DFT results

According to RPBE//r²SCAN+rVV10, the reaction H2O(g) → O(surface) + H2(g) on Pt(111) + 15.0 O/nm² (adsorbed on the bare surface) (A = 0.80 nm² per surface cell) (remark: r2SCAN+rVV10 missed its lab check; a rebuilt layer, which a real surface needn't reach; r2SCAN+rVV10's magnetism here may be an artefact) has a mean reaction energy between zero coverage and this coverage of 1.96 eV.
According to RPBE//r²SCAN+rVV10, the reaction NH3(g) → N(surface) + 3/2 H2(g) on Ir(111) + 7.9 N/nm² (adsorbed on the bare surface) (A = 0.76 nm² per surface cell) (remark: r2SCAN+rVV10 missed its lab check) has a mean reaction energy between zero coverage and this coverage of 1.40 eV.
At the r²SCAN+rVV10 level, the reaction N(surface) + H2O(g) + 1/2 H2(g) → O(surface) + NH3(g) on initially bare TiN(100), after replacing 8.4 N per nm² by O (0.71 nm² cell) (remark: not checked against measurements) shows a mean reaction energy between zero coverage and this coverage of -0.29 eV and an incremental reaction energy, averaged from 5.6 per nm² up to this coverage of 0.03 eV.
At the r²SCAN+rVV10 level, the reaction O(surface) + H2S(g) → S(surface) + H2O(g) on pristine m-HfO₂(1̄11) after substitution of S for 1.5 O/nm² (A = 1.31 nm² per surface cell) (remark: not checked against measurements) shows a mean reaction energy between zero coverage and this coverage of -0.40 eV and an incremental reaction energy, averaged from 0.8 per nm² up to this coverage of -0.32 eV.
According to r²SCAN+rVV10, the reaction OH(surface) + HBr(g) → Br(surface) + H2O(g) on rearranged form of amorphous Al2O3 with OH, after replacing 1.8 OH per nm² by Br (1.11 nm² cell) (remark: not checked against measurements; a rebuilt layer, which a real surface needn't reach; one patch of a glass that a learned potential made) has a mean reaction energy between zero coverage and this coverage of -0.23 eV and an incremental reaction energy, averaged from 0.9 per nm² up to this coverage of -0.08 eV.
At the RPBE//r²SCAN+rVV10 level, the reaction F(g) → F(surface) on Mo(100) + 20.2 F/nm² (adsorbed on the bare surface) (A = 0.79 nm² per surface cell) (remark: r2SCAN+rVV10 missed its lab check; a rebuilt layer, which a real surface needn't reach; r2SCAN+rVV10's magnetism here may be an artefact) shows a mean reaction energy between zero coverage and this coverage of -4.31 eV.
At the r²SCAN+rVV10 level, the reaction O(surface) + F2(g) → 2 F(surface) + 1/2 O2(g) on rearranged form of fluorinated rutile TiO2(110), with terminal F and bridging F, after replacing 0.9 O per nm² by 2 F each (A = 1.15 nm² per surface cell) (remark: not checked against measurements; sensitive to the slab's thickness) shows a mean reaction energy between zero coverage and this coverage of -4.35 eV.
According to HSE06//r²SCAN+rVV10, the reaction N(surface) + 3/2 Br2(g) → 3 Br(surface) + 1/2 N2(g) on originally bare AlN(101̄0) in which 4.3 N per nm² were replaced by 3 Br apiece (A = 0.93 nm² per surface cell) (remark: not checked against measurements; a rebuilt layer, which a real surface needn't reach) has a mean reaction energy between zero coverage and this coverage of -3.30 eV.
At the r²SCAN+rVV10 level, the reaction OH(surface) + 1/2 Cl2(g) → Cl(surface) + 1/2 O2(g) + 1/2 H2(g) on α-quartz SiO₂(0001) with a geminal silanol density of 9.7 nm⁻², after 3.5 nm⁻² of surface OH was swapped for Cl (A = 1.44 nm² per surface cell) (remark: not checked against measurements) shows a mean reaction energy between zero coverage and this coverage of 1.98 eV.
According to r²SCAN+rVV10, the reaction 1/2 F2(g) → F(surface) on originally adsorbate-free diamond(100) with rows of non-buckled dimers in 2×1 order, with 11.9 F nm⁻² added by adsorption (A = 1.01 nm² per surface cell) (remark: this method missed its lab check on metals; r2SCAN+rVV10's magnetism here may be an artefact) has a mean reaction energy between zero coverage and this coverage of -3.87 eV and an incremental reaction energy, averaged from 7.9 per nm² up to this coverage of -3.67 eV.
According to RPBE//r²SCAN+rVV10, the reaction OH(surface) + 1/2 Cl2(g) → Cl(surface) + 1/2 O2(g) + 1/2 H2(g) on Si0.5Ge0.5(100), with OH on each dimer's Si and H on its Ge, on alternate sides of the row, after replacing 2.4 OH per nm² by Cl (1.23 nm² cell) (remark: r2SCAN+rVV10 missed its lab check on metals; one random arrangement of the alloy) has a mean reaction energy between zero coverage and this coverage of 1.21 eV.
At the rev-vdW-DF2//r²SCAN+rVV10 level, the reaction O(g) → O(surface) on W(110) + 28.3 O/nm² (adsorbed on the bare surface) (A = 0.85 nm² per surface cell) (remark: r2SCAN+rVV10 missed its lab check; a rebuilt layer, which a real surface needn't reach) shows a mean reaction energy between zero coverage and this coverage of -6.46 eV.
At the r²SCAN+rVV10 level, the reaction H2O(g) → O(surface) + H2(g) on NiAl (110) surface, bare before adsorption, with 13.0 × 10¹⁴ O atoms/cm² adsorbed (A = 0.92 nm² per surface cell) (remark: this method missed its lab check; a rebuilt layer, which a real surface needn't reach; r2SCAN+rVV10's magnetism here may be an artefact) shows a mean reaction energy between zero coverage and this coverage of -1.55 eV.
At the RPBE//r²SCAN+rVV10 level, the reaction 1/2 Cl2(g) → Cl(surface) on Cl-adsorbed cubic TaN(100) (θ = 7.8 Cl/nm², initially adsorbate-free surface) (A = 0.77 nm² per surface cell) (remark: not checked against measurements; r2SCAN+rVV10's magnetism here may be an artefact; the starting surface has a lower form) shows a mean reaction energy between zero coverage and this coverage of -2.08 eV and an incremental reaction energy, averaged from 5.2 per nm² up to this coverage of -1.59 eV.
According to (RPA+rSE)@PBEsol//r²SCAN+rVV10, the reaction HF(g) → HF(surface, split or whole) on 4H-SiC(0001), with one H on each top Si atom, after adsorbing 4.1 HF per nm² (A = 0.98 nm² per surface cell) (remark: r2SCAN+rVV10 missed its lab check on metals; a rebuilt layer, which a real surface needn't reach; on the hexagonally stacked one of this polytype's two terraces) has a mean reaction energy between zero coverage and this coverage of -1.07 eV.
At the r²SCAN+rVV10 level, the reaction H(surface) + HI(g) → I(surface) + H2(g) on Si(111), with one H on each top Si atom, after replacing 0.9 H per nm² by I (1.15 nm² cell) (remark: this method missed its lab check on metals) shows a mean reaction energy between zero coverage and this coverage of -1.01 eV.
At the r²SCAN+rVV10 level, the reaction S(g) → S(surface) on initially bare Ru(0001), after adsorbing 4.0 S per nm² (0.76 nm² cell) (remark: this method missed its lab check) shows a mean reaction energy between zero coverage and this coverage of -6.10 eV.
At the RPBE//r²SCAN+rVV10 level, the reaction N(surface) + 3 HF(g) → 3 F(surface) + NH3(g) on (0001) surface of β-Si₃N₄ at initial F and NH coverages of 6.0 and 6.0 nm⁻², respectively, after substitution of 3 F for each of 2.0 N atoms per nm² (A = 1.50 nm² per surface cell) (remark: not checked against measurements; a rebuilt layer, which a real surface needn't reach) shows a mean reaction energy between zero coverage and this coverage of -2.10 eV and an incremental reaction energy, averaged from 1.3 per nm² up to this coverage of -3.08 eV.
At the rev-vdW-DF2//r²SCAN+rVV10 level, the reaction 1/2 H2(g) → H(surface) on Al(111) + 4.8 H/nm² (adsorbed on the bare surface) (A = 0.83 nm² per surface cell) (remark: r2SCAN+rVV10 missed its lab check; a rebuilt layer, which a real surface needn't reach) shows a mean reaction energy between zero coverage and this coverage of 0.15 eV and an incremental reaction energy, averaged from 3.6 per nm² up to this coverage of -0.17 eV.
According to r²SCAN+rVV10, the reaction 1/2 I2(g) → I(surface) on Ag(111) + 1.2 I/nm² (adsorbed on the bare surface) (A = 0.86 nm² per surface cell) (remark: this method missed its lab check) has a mean reaction energy between zero coverage and this coverage of -1.84 eV.
According to r²SCAN+rVV10, the reaction Cl(g) → Cl(surface) on initially bare Cu(111), after adsorbing 1.5 Cl per nm² (0.66 nm² cell) (remark: this method missed its lab check) has a mean reaction energy between zero coverage and this coverage of -3.61 eV.
According to rev-vdW-DF2//r²SCAN+rVV10, the reaction 1/2 H2(g) → H(surface) on H-adsorbed NiSi(010) (21.3 atoms/nm² on the bare surface, Pnma setting with b shortest) (A = 1.13 nm² per surface cell) (remark: not checked against measurements; a rebuilt layer, which a real surface needn't reach; the starting surface has a lower form) has a mean reaction energy between zero coverage and this coverage of -0.16 eV and an incremental reaction energy, averaged from 14.2 per nm² up to this coverage of 0.06 eV.
At the r²SCAN+rVV10 level, the reaction O(surface) + F2(g) → 2 F(surface) + 1/2 O2(g) on MgO(111) (fluorinated, initial bridging F: 13.1 nm⁻², O replaced: 6.6 nm⁻², 2 F added per O removed) (A = 0.92 nm² per surface cell) (remark: not checked against measurements; a rebuilt layer, which a real surface needn't reach) shows a mean reaction energy between zero coverage and this coverage of -4.85 eV.
According to rev-vdW-DF2//r²SCAN+rVV10, the reaction O(surface) + 2 HCl(g) → 2 Cl(surface) + H2O(g) on rearranged bare β-Ga₂O₃(010) after 2-for-1 replacement of oxygen by chlorine (5.1 O replaced per nm²) (A = 1.37 nm² per surface cell) (remark: not checked against measurements; a rebuilt layer, which a real surface needn't reach) has a mean reaction energy between zero coverage and this coverage of -1.73 eV and an incremental reaction energy, averaged from 2.9 per nm² up to this coverage of -1.25 eV.